Relaxed structures from a DFT study of W on Au's site at the 1/2⟨110⟩ edge dislocation in Au (Fm-3m)

They can include metastable forms and reference structures, such as a clean host or a free molecule. Learned potentials proposed many of the starting structures, and made any amorphous part.

The defect in the dipole's cell (Au743W), relaxed in PBEsol with the first 502 atoms held:
744
Lattice="45.2454 0 0 0.075 28.1256 2.5003 0 0 10.0012" pbc="T T T"
Au 23.876 1.319 0.722
Au 17.816 1.442 0.676
Au 20.855 1.407 0.688
Au 36.059 7.801 0.727
Au 38.954 7.782 0.73
Au 41.85 7.791 0.73
Au 44.748 7.834 0.726
Au 2.397 7.917 0.72
Au 30.279 7.947 0.721
Au 33.164 7.853 0.723
Au 5.265 8.04 0.729
Au 27.429 8.082 0.746
Au 32.926 0.916 0.844
Au 29.917 1.037 0.81
Au 26.898 1.184 0.766
Au 8.085 8.195 0.786
Au 24.631 8.24 0.828
Au 35.927 0.839 0.863
Au 38.932 0.809 0.869
Au 41.935 0.827 0.868
Au 44.934 0.892 0.854
Au 10.857 8.327 0.906
Au 21.872 8.342 0.965
Au 19.122 8.338 1.106
Au 13.607 8.359 1.054
Au 16.362 8.323 1.15
Au 13.216 3.692 1.431
Au 16.287 3.703 1.404
Au 19.368 3.695 1.414
Au 7.133 3.493 1.539
Au 25.469 3.533 1.517
Au 10.166 3.622 1.484
Au 22.427 3.647 1.46
Au 37.453 3.122 1.637
Au 40.42 3.116 1.639
Au 1.121 3.234 1.616
Au 34.482 3.171 1.627
Au 43.388 3.154 1.634
Au 31.498 3.261 1.604
Au 4.117 3.352 1.584
Au 28.494 3.389 1.567
Au 40.397 10.148 1.553
Au 0.866 10.234 1.57
Au 34.683 10.187 1.561
Au 37.539 10.153 1.553
Au 43.256 10.17 1.56
Au 31.834 10.263 1.575
Au 29.002 10.393 1.602
Au 26.188 10.561 1.65
Au 31.97 17.425 1.588
Au 23.378 10.706 1.72
Au 29.161 17.584 1.653
Au 26.344 17.747 1.695
Au 20.657 17.926 1.733
Au 23.508 17.863 1.718
Au 17.758 10.766 1.849
Au 20.563 10.766 1.799
Au 14.734 5.961 2.128
Au 17.836 5.956 2.11
Au 38.998 19.779 2.141
Au 11.62 5.932 2.216
Au 20.948 5.943 2.174
Au 41.756 19.746 2.212
Au 36.24 19.755 2.214
Au 27.104 5.74 2.337
Au 8.536 5.837 2.303
Au 24.056 5.868 2.272
Au 38.944 5.437 2.425
Au 33.065 5.519 2.405
Au 36.009 5.46 2.419
Au 41.877 5.451 2.424
Au 44.818 5.5 2.414
Au 2.53 5.586 2.391
Au 30.101 5.614 2.378
Au 5.511 5.705 2.356
Au 36.143 12.547 2.391
Au 38.978 12.531 2.381
Au 41.815 12.536 2.389
Au 33.307 12.6 2.413
Au 44.653 12.575 2.41
Au 30.476 12.711 2.441
Au 33.491 19.775 2.359
Au 22.379 27.209 2.439
Au 19.377 27.273 2.427
Au 27.656 12.873 2.475
Au 24.837 13.035 2.514
Au 30.725 19.9 2.486
Au 28.402 26.956 2.511
Au 25.385 27.099 2.469
Au 22.01 13.134 2.558
Au 19.182 13.169 2.596
Au 27.915 20.058 2.553
Au 25.055 20.183 2.568
Au 22.166 20.265 2.566
Au 34.444 26.711 2.595
Au 37.478 26.663 2.615
Au 40.525 26.657 2.618
Au 43.558 26.692 2.604
Au 31.423 26.814 2.557
Au 25.387 1.255 3.243
Au 16.292 1.444 3.176
Au 19.338 1.43 3.18
Au 22.366 1.37 3.203
Au 34.611 7.822 3.225
Au 37.507 7.788 3.229
Au 40.402 7.783 3.231
Au 43.299 7.808 3.229
Au 0.952 7.87 3.223
Au 31.719 7.895 3.221
Au 3.836 7.973 3.221
Au 28.848 8.009 3.228
Au 6.682 8.115 3.25
Au 37.576 14.929 3.191
Au 40.396 14.923 3.191
Au 43.222 14.935 3.221
Au 34.75 14.954 3.222
Au 1.189 0.941 3.341
Au 31.423 0.972 3.329
Au 28.408 1.109 3.289
Au 26.023 8.162 3.279
Au 9.475 8.27 3.34
Au 31.921 15.035 3.265
Au 29.1 15.185 3.305
Au 26.282 15.355 3.34
Au 37.429 0.818 3.367
Au 40.434 0.812 3.369
Au 34.427 0.872 3.356
Au 43.435 0.854 3.363
Au 23.248 8.304 3.393
Au 20.619 15.545 3.396
Au 23.454 15.48 3.37
Au 26.699 22.46 3.42
Au 20.78 22.63 3.375
Au 23.728 22.563 3.391
Au 12.233 8.358 3.48
Au 20.498 8.352 3.541
Au 32.772 22.21 3.542
Au 29.707 22.328 3.465
Au 14.983 8.34 3.616
Au 17.743 8.322 3.647
Au 35.89 22.15 3.642
Au 38.996 22.143 3.688
Au 42.1 22.137 3.65
Au 14.748 3.701 3.913
Au 17.829 3.701 3.905
Au 20.9 3.68 3.934
Au 38.993 17.333 3.942
Au 26.984 3.461 4.044
Au 23.95 3.597 3.988
Au 11.689 3.666 3.956
Au 36.191 17.332 3.975
Au 41.794 17.321 3.974
Au 33.377 17.372 4.049
Au 35.969 3.141 4.133
Au 38.937 3.113 4.139
Au 41.903 3.13 4.138
Au 32.992 3.211 4.118
Au 44.876 3.189 4.128
Au 2.616 3.289 4.102
Au 29.999 3.321 4.088
Au 5.622 3.421 4.063
Au 38.968 10.148 4.053
Au 33.257 10.219 4.068
Au 36.11 10.166 4.057
Au 41.827 10.155 4.056
Au 44.685 10.196 4.064
Au 2.288 10.285 4.078
Au 30.415 10.321 4.086
Au 27.593 10.475 4.123
Au 30.565 17.499 4.123
Au 24.784 10.642 4.183
Au 27.755 17.67 4.177
Au 24.928 17.812 4.209
Au 22.084 17.901 4.227
Au 28.315 24.678 4.233
Au 25.305 24.813 4.193
Au 22.317 24.912 4.167
Au 21.971 10.748 4.261
Au 19.159 10.769 4.331
Au 34.391 24.435 4.345
Au 31.345 24.536 4.287
Au 16.359 10.767 4.351
Au 37.457 24.402 4.385
Au 40.539 24.396 4.389
Au 43.604 24.415 4.355
Au 16.286 5.958 4.608
Au 19.389 5.955 4.633
Au 22.508 5.913 4.725
Au 13.179 5.955 4.667
Au 37.617 19.772 4.662
Au 40.378 19.768 4.66
Au 7.017 5.772 4.833
Au 25.588 5.808 4.809
Au 10.07 5.893 4.764
Au 34.866 19.752 4.785
Au 37.477 5.444 4.924
Au 40.41 5.44 4.926
Au 1.049 5.539 4.904
Au 34.539 5.485 4.914
Au 43.346 5.471 4.921
Au 4.016 5.642 4.875
Au 31.586 5.562 4.893
Au 28.608 5.674 4.86
Au 37.561 12.536 4.884
Au 40.396 12.53 4.883
Au 43.234 12.549 4.899
Au 31.89 12.647 4.927
Au 34.725 12.567 4.901
Au 32.112 19.827 4.929
Au 20.878 27.247 4.931
Au 29.065 12.788 4.957
Au 26.247 12.959 4.994
Au 23.424 13.094 5.036
Au 29.327 19.981 5.028
Au 29.913 26.883 5.034
Au 26.892 27.03 4.989
Au 23.88 27.16 4.952
Au 20.595 13.158 5.079
Au 26.49 20.126 5.065
Au 23.612 20.23 5.068
Au 20.719 20.291 5.065
Au 35.959 26.681 5.108
Au 39.002 26.655 5.119
Au 42.045 26.668 5.114
Au 32.934 26.756 5.078
Au 23.876 1.319 5.722
Au 17.816 1.442 5.676
Au 20.855 1.407 5.689
Au 36.059 7.801 5.728
Au 38.954 7.782 5.73
Au 41.85 7.791 5.731
Au 44.748 7.834 5.727
Au 2.397 7.917 5.721
Au 30.279 7.947 5.722
Au 33.164 7.853 5.723
Au 5.265 8.04 5.729
Au 27.429 8.082 5.746
Au 36.164 14.937 5.704
Au 38.986 14.925 5.687
Au 41.808 14.925 5.704
Au 33.335 14.985 5.743
Au 32.926 0.916 5.845
Au 29.917 1.037 5.81
Au 26.898 1.184 5.767
Au 8.085 8.195 5.787
Au 24.631 8.24 5.829
Au 30.51 15.104 5.785
Au 27.692 15.272 5.823
Au 35.927 0.839 5.863
Au 38.932 0.809 5.869
Au 41.935 0.827 5.868
Au 44.934 0.892 5.855
Au 10.857 8.327 5.907
Au 24.869 15.425 5.856
Au 22.037 15.52 5.884
Au 28.197 22.396 5.94
Au 25.21 22.516 5.904
Au 22.252 22.601 5.881
Au 21.872 8.342 5.966
Au 31.232 22.263 5.999
Au 19.122 8.338 6.106
Au 13.607 8.359 6.054
Au 34.329 22.172 6.093
Au 16.362 8.323 6.15
Au 37.445 22.144 6.176
Au 40.547 22.138 6.18
Au 13.216 3.692 6.431
Au 16.287 3.703 6.404
Au 19.368 3.695 6.415
Au 7.133 3.493 6.54
Au 25.469 3.533 6.517
Au 10.166 3.622 6.485
Au 22.427 3.648 6.46
Au 34.785 17.342 6.51
Au 37.594 17.333 6.451
Au 40.392 17.327 6.451
Au 37.453 3.122 6.637
Au 40.42 3.116 6.64
Au 1.121 3.234 6.617
Au 34.482 3.171 6.628
Au 43.388 3.154 6.635
Au 31.498 3.261 6.605
Au 4.117 3.352 6.585
Au 28.494 3.389 6.568
Au 40.397 10.148 6.554
Au 0.866 10.234 6.57
Au 34.683 10.187 6.562
Au 37.539 10.153 6.554
Au 43.256 10.17 6.56
Au 31.834 10.263 6.576
Au 29.002 10.393 6.602
Au 26.188 10.561 6.65
Au 31.97 17.425 6.588
Au 23.378 10.706 6.721
Au 29.161 17.584 6.653
Au 26.344 17.747 6.696
Au 20.657 17.926 6.733
Au 23.508 17.863 6.719
Au 26.807 24.749 6.711
Au 20.829 24.947 6.661
Au 23.809 24.867 6.678
Au 17.758 10.766 6.85
Au 20.563 10.766 6.8
Au 32.866 24.478 6.816
Au 29.828 24.605 6.759
Au 35.921 24.412 6.869
Au 38.999 24.397 6.892
Au 42.075 24.399 6.876
Au 14.734 5.961 7.129
Au 17.836 5.956 7.11
Au 38.998 19.779 7.141
Au 11.62 5.933 7.217
Au 20.948 5.943 7.175
Au 41.756 19.746 7.212
Au 36.24 19.755 7.215
Au 27.104 5.74 7.338
Au 8.536 5.837 7.304
Au 24.056 5.868 7.272
Au 38.944 5.437 7.426
Au 33.065 5.519 7.405
Au 36.009 5.46 7.42
Au 41.877 5.451 7.425
Au 44.818 5.5 7.414
Au 2.53 5.586 7.392
Au 30.101 5.614 7.378
Au 5.511 5.705 7.356
Au 36.143 12.547 7.391
Au 38.978 12.531 7.381
Au 41.815 12.536 7.39
Au 33.307 12.6 7.414
Au 44.653 12.575 7.411
Au 30.476 12.711 7.442
Au 33.491 19.775 7.36
Au 22.379 27.209 7.44
Au 19.377 27.273 7.427
Au 27.656 12.873 7.475
Au 24.837 13.035 7.515
Au 30.725 19.9 7.486
Au 28.402 26.956 7.511
Au 25.385 27.099 7.47
Au 22.01 13.134 7.559
Au 19.182 13.169 7.597
Au 27.915 20.058 7.553
Au 25.055 20.183 7.569
Au 22.166 20.265 7.567
Au 34.444 26.711 7.596
Au 37.478 26.663 7.616
Au 40.525 26.657 7.619
Au 43.558 26.692 7.604
Au 31.423 26.814 7.557
Au 25.387 1.255 8.244
Au 16.292 1.444 8.177
Au 19.338 1.43 8.18
Au 22.366 1.37 8.203
Au 34.611 7.822 8.226
Au 37.507 7.788 8.23
Au 40.402 7.783 8.231
Au 43.299 7.808 8.229
Au 0.952 7.87 8.224
Au 31.719 7.895 8.221
Au 3.836 7.973 8.222
Au 28.848 8.009 8.229
Au 37.576 14.929 8.192
Au 40.396 14.923 8.192
Au 43.222 14.935 8.222
Au 34.75 14.954 8.223
Au 1.189 0.941 8.341
Au 31.423 0.972 8.329
Au 28.408 1.109 8.289
Au 6.682 8.115 8.25
Au 26.023 8.162 8.279
Au 9.475 8.27 8.34
Au 31.921 15.035 8.265
Au 29.1 15.185 8.305
Au 26.282 15.355 8.34
Au 37.429 0.818 8.367
Au 40.434 0.812 8.37
Au 34.427 0.872 8.356
Au 43.435 0.854 8.364
Au 23.248 8.304 8.393
Au 20.619 15.545 8.397
Au 23.454 15.48 8.37
Au 26.699 22.46 8.421
Au 20.78 22.63 8.375
Au 23.728 22.563 8.391
Au 12.233 8.358 8.481
Au 20.498 8.352 8.541
Au 32.772 22.21 8.542
Au 29.707 22.328 8.466
Au 14.983 8.34 8.616
Au 17.743 8.322 8.647
Au 35.89 22.15 8.642
Au 38.996 22.143 8.689
Au 42.1 22.137 8.651
Au 14.749 3.701 8.913
Au 17.829 3.701 8.905
Au 20.9 3.68 8.934
Au 38.993 17.333 8.942
Au 26.984 3.461 9.044
Au 23.95 3.597 8.989
Au 11.689 3.666 8.957
Au 36.191 17.332 8.975
Au 41.794 17.321 8.975
Au 35.969 3.141 9.134
Au 38.937 3.113 9.139
Au 41.903 3.13 9.139
Au 32.992 3.211 9.118
Au 44.876 3.189 9.128
Au 2.616 3.289 9.102
Au 29.999 3.321 9.088
Au 5.622 3.421 9.064
Au 38.968 10.148 9.053
Au 33.257 10.219 9.068
Au 36.11 10.166 9.057
Au 41.827 10.155 9.056
Au 44.685 10.196 9.065
Au 2.288 10.285 9.078
Au 30.415 10.321 9.087
Au 27.593 10.475 9.123
Au 33.377 17.372 9.05
Au 30.565 17.499 9.123
Au 24.784 10.642 9.183
Au 27.755 17.67 9.177
Au 24.928 17.812 9.209
Au 22.084 17.901 9.227
Au 28.315 24.678 9.234
Au 25.305 24.813 9.193
Au 22.317 24.912 9.168
Au 21.971 10.748 9.261
Au 19.159 10.769 9.332
Au 34.391 24.435 9.345
Au 31.345 24.536 9.287
Au 16.359 10.767 9.352
Au 37.457 24.402 9.386
Au 40.539 24.396 9.389
Au 43.604 24.415 9.355
Au 16.286 5.958 9.609
Au 19.389 5.955 9.633
Au 22.508 5.913 9.726
Au 13.179 5.955 9.667
Au 37.617 19.772 9.662
Au 40.378 19.768 9.66
Au 7.017 5.772 9.833
Au 25.588 5.808 9.81
Au 10.07 5.893 9.765
Au 34.866 19.752 9.786
Au 37.477 5.444 9.924
Au 40.41 5.44 9.926
Au 1.049 5.539 9.905
Au 34.539 5.485 9.914
Au 43.346 5.471 9.921
Au 4.016 5.642 9.875
Au 31.586 5.562 9.893
Au 28.608 5.674 9.86
Au 37.561 12.536 9.884
Au 40.396 12.53 9.884
Au 43.234 12.549 9.9
Au 31.89 12.647 9.928
Au 34.725 12.567 9.902
Au 32.112 19.827 9.929
Au 20.878 27.247 9.932
Au 29.065 12.788 9.958
Au 26.247 12.959 9.995
Au 23.424 13.094 10.037
Au 29.327 19.981 10.028
Au 29.913 26.883 10.034
Au 26.892 27.03 9.989
Au 23.88 27.16 9.953
Au 20.595 13.158 10.08
Au 26.49 20.126 10.065
Au 23.612 20.23 10.069
Au 20.719 20.291 10.066
Au 35.959 26.681 10.109
Au 39.002 26.655 10.119
Au 42.045 26.668 10.114
Au 32.934 26.756 10.078
Au 36.164 14.937 10.705
Au 38.986 14.925 10.688
Au 41.808 14.925 10.704
Au 33.335 14.985 10.744
Au 30.51 15.104 10.786
Au 27.692 15.272 10.824
Au 24.869 15.425 10.856
Au 22.037 15.52 10.884
Au 28.197 22.396 10.941
Au 25.21 22.516 10.904
Au 22.252 22.601 10.882
Au 31.232 22.263 10.999
Au 34.329 22.172 11.094
Au 37.445 22.144 11.176
Au 40.547 22.138 11.18
Au 34.785 17.342 11.511
Au 37.594 17.333 11.451
Au 40.392 17.327 11.451
Au 26.807 24.749 11.712
Au 20.829 24.947 11.661
Au 23.809 24.867 11.679
Au 32.866 24.478 11.817
Au 29.828 24.605 11.759
Au 35.921 24.412 11.87
Au 38.999 24.397 11.892
Au 42.075 24.399 11.877
Au 8.725 1.286 0.738
Au 11.74 1.387 0.701
Au 14.771 1.438 0.681
Au 2.693 1.003 0.824
Au 5.708 1.141 0.783
Au 3.705 10.35 1.588
Au 6.525 10.512 1.627
Au 0.768 17.393 1.59
Au 9.333 10.673 1.69
Au 3.573 17.542 1.657
Au 6.373 17.681 1.715
Au 9.225 17.876 1.694
Au 12.107 17.892 1.749
Au 14.947 17.948 1.744
Au 17.8 17.95 1.742
Au 12.147 10.766 1.769
Au 14.959 10.773 1.836
Au 2.242 12.672 2.436
Au 44.511 19.752 2.356
Au 13.368 27.258 2.432
Au 16.371 27.288 2.427
Au 5.065 12.824 2.464
Au 7.883 12.997 2.501
Au 10.704 13.123 2.542
Au 2.033 19.863 2.489
Au 7.719 20.153 2.537
Au 10.554 20.246 2.535
Au 4.354 26.914 2.525
Au 7.369 27.055 2.487
Au 10.369 27.175 2.454
Au 13.536 13.166 2.585
Au 16.36 13.175 2.608
Au 4.847 20.016 2.553
Au 13.467 20.296 2.563
Au 16.37 20.317 2.566
Au 19.269 20.307 2.564
Au 1.333 26.781 2.57
Au 10.232 1.342 3.222
Au 13.252 1.421 3.189
Au 4.197 1.072 3.306
Au 7.218 1.216 3.265
Au 0.807 15.003 3.264
Au 3.631 15.142 3.304
Au 6.448 15.305 3.344
Au 9.272 15.47 3.359
Au 12.108 15.529 3.396
Au 14.945 15.567 3.412
Au 17.783 15.567 3.413
Au 6.061 22.418 3.431
Au 9.013 22.552 3.447
Au 11.957 22.606 3.378
Au 14.906 22.651 3.368
Au 17.842 22.659 3.369
Au 3.043 22.289 3.477
Au 45.215 22.182 3.559
Au 8.648 3.563 4.013
Au 5.118 10.427 4.105
Au 44.608 17.346 4.05
Au 2.175 17.46 4.128
Au 7.929 10.597 4.156
Au 10.739 10.731 4.228
Au 4.983 17.629 4.191
Au 7.807 17.788 4.198
Au 10.655 17.889 4.213
Au 13.511 17.938 4.248
Au 19.228 17.942 4.24
Au 16.37 17.952 4.246
Au 4.437 24.637 4.244
Au 7.44 24.781 4.22
Au 10.435 24.889 4.187
Au 13.404 24.953 4.155
Au 16.373 24.984 4.157
Au 19.342 24.97 4.157
Au 13.555 10.776 4.308
Au 1.408 24.502 4.301
Au 43.134 19.735 4.782
Au 0.826 12.616 4.923
Au 3.655 12.744 4.949
Au 0.644 19.795 4.929
Au 11.871 27.229 4.941
Au 14.867 27.278 4.927
Au 17.874 27.287 4.926
Au 6.474 12.911 4.985
Au 9.293 13.064 5.022
Au 3.432 19.94 5.032
Au 2.842 26.844 5.048
Au 5.858 26.994 5.008
Au 8.871 27.128 4.97
Au 12.121 13.149 5.066
Au 14.949 13.176 5.101
Au 17.77 13.172 5.107
Au 6.27 20.09 5.071
Au 9.133 20.202 5.078
Au 12.014 20.277 5.07
Au 14.919 20.311 5.066
Au 17.822 20.316 5.065
Au 45.069 26.729 5.089
Au 8.725 1.283 5.743
Au 11.739 1.387 5.704
Au 14.77 1.438 5.681
Au 44.638 14.96 5.744
Au 2.692 1.003 5.825
Au 5.709 1.141 5.786
Au 2.222 15.065 5.785
Au 5.04 15.229 5.827
Au 7.858 15.389 5.851
Au 10.692 15.499 5.877
Au 13.526 15.559 5.908
Au 16.364 15.57 5.915
Au 19.2 15.559 5.907
Au 4.546 22.356 5.946
Au 7.532 22.475 5.942
Au 10.5 22.572 5.91
Au 13.443 22.634 5.864
Au 19.31 22.649 5.872
Au 16.376 22.66 5.869
Au 1.515 22.229 6.013
Au 43.66 22.15 6.108
Au 43.201 17.325 6.511
Au 3.706 10.35 6.589
Au 6.526 10.511 6.628
Au 0.772 17.393 6.591
Au 9.334 10.672 6.692
Au 3.583 17.543 6.662
Au 6.402 17.714 6.702
Au 9.231 17.815 6.689
Au 12.072 17.922 6.737
Au 14.937 17.949 6.745
Au 17.798 17.95 6.744
Au 5.938 24.716 6.726
Au 8.942 24.822 6.704
Au 11.924 24.933 6.664
Au 14.891 24.975 6.657
Au 17.858 24.982 6.656
Au 12.147 10.767 6.77
Au 14.96 10.774 6.836
Au 45.131 24.45 6.828
Au 2.922 24.568 6.775
Au 2.243 12.673 7.436
Au 44.51 19.75 7.36
Au 13.37 27.261 7.435
Au 16.371 27.289 7.426
Au 5.066 12.826 7.466
Au 7.883 13 7.503
Au 10.706 13.124 7.545
Au 2.032 19.862 7.487
Au 4.349 26.919 7.531
Au 7.37 27.056 7.488
Au 10.369 27.176 7.456
Au 13.536 13.17 7.586
Au 16.36 13.177 7.608
Au 4.843 20.018 7.564
Au 7.714 20.148 7.611
Au 10.555 20.243 7.611
Au 13.468 20.299 7.574
Au 16.37 20.316 7.564
Au 19.269 20.306 7.566
Au 1.332 26.782 7.57
Au 10.232 1.34 8.222
Au 13.251 1.418 8.189
Au 4.201 1.068 8.306
Au 7.218 1.214 8.265
Au 0.809 15.004 8.264
Au 3.634 15.144 8.306
Au 6.455 15.326 8.344
Au 9.273 15.467 8.37
Au 12.102 15.553 8.397
Au 14.944 15.569 8.412
Au 17.781 15.568 8.414
Au 6.006 22.441 8.428
Au 9.024 22.491 8.438
Au 12.004 22.634 8.365
Au 14.915 22.652 8.373
Au 17.842 22.658 8.371
Au 3.031 22.291 8.486
Au 45.22 22.181 8.556
Au 8.648 3.565 9.012
Au 5.118 10.426 9.106
Au 44.611 17.347 9.05
Au 2.18 17.463 9.128
Au 7.929 10.599 9.156
Au 10.739 10.733 9.229
Au 4.995 17.634 9.186
Au 7.825 17.821 9.221
Au 10.632 17.925 9.241
Au 13.5 17.941 9.243
Au 19.226 17.942 9.239
Au 16.364 17.955 9.245
Au 7.448 24.763 9.207
Au 10.433 24.871 9.18
Au 13.414 24.964 9.168
Au 16.377 24.985 9.157
Au 19.343 24.969 9.159
Au 13.554 10.777 9.308
Au 1.402 24.505 9.303
Au 4.426 24.648 9.259
Au 43.131 19.734 9.784
Au 0.826 12.616 9.923
Au 3.655 12.744 9.949
Au 0.644 19.796 9.929
Au 11.866 27.22 9.944
Au 14.871 27.282 9.931
Au 17.875 27.286 9.927
Au 6.475 12.915 9.982
Au 9.293 13.07 10.023
Au 3.436 19.943 10.035
Au 5.865 26.985 10.009
Au 8.871 27.119 9.97
Au 12.119 13.156 10.064
Au 14.95 13.173 10.1
Au 17.771 13.173 10.107
Au 6.3 20.091 10.073
W 9.132 20.193 10.072
Au 11.982 20.28 10.073
Au 14.912 20.312 10.068
Au 17.819 20.316 10.065
Au 45.067 26.729 10.09
Au 2.838 26.849 10.053
Au 44.638 14.96 10.742
Au 2.219 15.064 10.785
Au 5.038 15.223 10.821
Au 7.861 15.399 10.853
Au 10.688 15.517 10.88
Au 13.531 15.549 10.901
Au 16.366 15.568 10.916
Au 19.201 15.56 10.907
Au 7.578 22.445 10.903
Au 10.469 22.537 10.884
Au 13.43 22.634 10.875
Au 19.309 22.648 10.872
Au 16.372 22.659 10.871
Au 1.509 22.23 11.018
Au 4.558 22.355 10.957
Au 43.657 22.15 11.106
Au 43.2 17.325 11.51
Au 5.961 24.695 11.722
Au 8.942 24.824 11.696
Au 11.909 24.913 11.666
Au 14.888 24.974 11.66
Au 17.857 24.982 11.657
Au 45.129 24.45 11.831
Au 2.923 24.567 11.776
